Simulation summary

## elementary step HCOOH* + O* ⟶ HCOO* + OH* on O-precovered Ru(0001) at 11.8 O per nm², cell cross-section 1.02 nm^2
RPBE//rev-vdW-DF2 results
remark: not checked against measurements
ΔrE for separately adsorbed species: 0.08 eV